{"compound": "O-centered Al₂O dangling bond near the monolayer MoS2–amorphous Al2O3 interface after H addition", "system": "depth in a-Al2O3 = 2.1 Å, relative to interface 2", "method": "r2SCAN+rVV10", "remark": "one site in one model; a lower structure may be missing; not checked against measurements", "binding energy (positive if bound) relative to interstitial H 6.5 Å into the amorphous Al2O3 (Fermi level at the VBM of monolayer MoS2) [eV]": 1.45, "binding energy (positive if bound) relative to interstitial H 6.5 Å into the amorphous Al2O3 (Fermi level at mid-gap of monolayer MoS2) [eV]": 1.45, "binding energy (positive if bound) relative to interstitial H 6.5 Å into the amorphous Al2O3 (Fermi level at the CBM of monolayer MoS2) [eV]": 1.45}